Simulation summary

(111) facet of MgO, hydroxylated to 13.1 bridging OH per nm², Mg atom (bonded to 3 O of the surface) of the adsorbed product of the step O-H* + O-Mg(C5H5)* → (O)2Mg* + CpH (earlier: MgCp2 binds at O-H and loses Cp as CpH), θ = 1.09 nm⁻²
functional: PBEsol ΔSCF on r2SCAN+rVV10 geometries
remark: not checked against measurements; the product may have lower forms
core-level Mg 2p3/2 binding-energy shift (relative to Mg bonded to 10 C in gaseous MgCp2): -3.48 eV